DFT results

Calculations on adsorbed RuO4 on fluorinated bixbyite-phase Y2O3(111) with a bridging F density of 3.1 nm⁻² (molecular adsorption, coverage 0.52 nm⁻²) with r2SCAN+rVV10 yield a shortest O-Y bond length between adsorbate and surface of 2.46 angstrom, a shortest Ru-O bond length between adsorbate and surface of 2.22 angstrom and a largest change in Ru–O bond distance upon adsorption of 0.038 angstrom.